First-principles data

Within r²SCAN, the (010) orthorhombic UReB4 surface (Cmmm) (9.3 Å thick film) is found to have a surface energy of 2.78 J/m².

the (0001) hexagonal RuRh3 surface (P6_3/mmc) (8.6 Å thick film) was studied in HISS (remark: doubtful: it includes the strain energy of another functional's geometry), where its surface energy equals 2.33 J/m².

Within GGA-PBEsol, the (0001) trigonal Co2Pt3Ni surface (P-3m1) (19.3 Å thick film) is found to have a surface energy of 1.50 J/m².

the (10-10) hexagonal Y2CuAl3 surface (P6_3/mmc) (4.8 Å thick film) was studied in GGA-PBEsol, where its surface energy equals 1.34 J/m².

Within GGA-PBEsol, the (110) tetragonal Ta8Nb surface (I4/mmm) (7.0 Å thick film) is found to have a surface energy of 2.65 J/m².

Within GGA-PBEsol, the (110) tetragonal Ta2WAl surface (P4/mmm) (7.0 Å thick film) is found to have a surface energy of 2.44 J/m².

Within HSE, the (110) surface of Sc5ZrIn4 (P4/mmm) (9.3 Å film) (remark: doubtful: it includes the strain energy of another functional's geometry) is found to have a surface energy of 1.09 J/m².

the (110) B2 ScAu surface (4.7 Å thick film) was studied in PET-MAD-S 1.6 (machine-learned potential), where its surface energy equals 1.20 J/m².

Within r²SCAN, the (100) surface of Sr2GaNbO6 (I4/m) (11.1 Å film) is found to have a surface energy of 1.36 J/m².

Within WC, the (110) cubic TiMo2Al surface (F-43m) (11.0 Å thick film) (remark: doubtful: it includes the strain energy of another functional's geometry) is found to have a surface energy of 2.23 J/m².

Within HSE, the (101) surface of La5Cu4Zn (P4/mmm) (14.1 Å film) (remark: doubtful: it includes the strain energy of another functional's geometry) is found to have a surface energy of 1.07 J/m².

the (100) tetragonal Lu2Ni2In surface (P4/mbm) (3.6 Å thick film) was studied in HISS+SOC (remark: doubtful: it includes the strain energy of another functional's geometry), where its surface energy equals 1.39 J/m².